When dangling bond on a silicon atom with two nitrogen and one oxygen nearest neighbors, in the vicinity of the Si2N2O/Si(001) interface (3.5 Å into the amorphous Si2N2O from interface 1, total charge 0, reaction: Si• + HCl → Si-Cl + H) is calculated with RPBE (remark: one path at one site in one model; an end point may not be fully relaxed; the products have a lower arrangement; not checked against measurements), the E_FS relative to neutral DB + HCl(g) is 2.20 eV.
When a Si dangling bond with three Si back-bonds in the near-interface region of Si(001) covered by HfO2 (0.7 Å into the Si from interface 2, the lower (001) face of Si against HfO2, total charge 0, reaction: Si• + HCl → Si-Cl + H) is calculated with HISS (remark: one path at one site in one model; the bonds that change differ from those named; the released atom ends up bonded, not free; an end point may not be fully relaxed; the products have a lower arrangement; not checked against measurements), the E_FS relative to neutral DB + HCl(g) is -0.61 eV.
We ran r2SCAN+rVV10 on a Ga dangling bond (backed by two As and one O) near the interface of Al2O3 on cation-terminated In0.5Ga0.5As(001) (0.5 Å into the In0.5Ga0.5As from interface 2, the lower cation-terminated (001) face of In0.5Ga0.5As against Al2O3, total charge 0, reaction: Ga• + HCl → Ga-Cl + H) (remark: one path at one site in one model; the dangling bond's spin starts on another atom; the released atom ends up bonded, not free; the products have a lower arrangement; not checked against measurements) and found that its E_FS relative to neutral DB + HCl(g) is -1.35 eV.
When a Ga dangling bond (backed by three N) near the interface of SiO2 on the polar faces of GaN (0.7 Å into the GaN from interface 1, the Ga face, (0001), of GaN against SiO2, total charge 0, reaction: among the atoms of Ga• + HCl, a step that breaks O-H and forms Ga-Cl) is calculated with r²SCAN (remark: one path at one site in one model; the products have a lower arrangement; not checked against measurements), the E_FS relative to neutral DB + HCl(g) is 0.53 eV.
When a Ga dangling bond (backed by three N) near the interface of SiO2 on the polar faces of Al0.25Ga0.75N (0.6 Å into the Al0.25Ga0.75N from interface 1, the metal face, (0001), of Al0.25Ga0.75N against SiO2, total charge 0, reaction: Ga• + HCl → Ga-Cl + H) is calculated with LC-ωPBE (remark: one path at one site in one model; the released atom ends up bonded, not free; an end point may not be fully relaxed; may include a change elsewhere in the stack; not checked against measurements), the E_FS relative to neutral DB + HCl(g) is -0.09 eV and the reaction energy for infinitely separated reactants and products is 0.71 eV.
When a Si dangling bond (backed by two Si and one O) near the interface of SiO2 on Si(001) (1.2 Å into the Si from interface 1, total charge 0, reaction: Si• + HCl → Si-Cl + H) is calculated with LC-ωPBE (remark: one path at one site in one model; the released atom ends up bonded, not free; an end point may not be fully relaxed; the path dips below its end; not checked against measurements), the E_FS relative to neutral DB + HCl(g) is -0.30 eV.